Computed values

Crystal; Symmetry; Theory; Lowest zone-center optical phonon frequency (negative if imaginary) [cm-1]
RbBrF₂; R3̄m; PBEsol; 64.68
BaAg₂Al₂; P4/nmm; PBEsol; 42.48
Nb₂FeGa₃; P6₃/mmc; PET-OMat-S (machine-learned potential); 94.43
Ti4TaN4; I4/m; MACE-MPA-0 (machine-learned potential); 108.2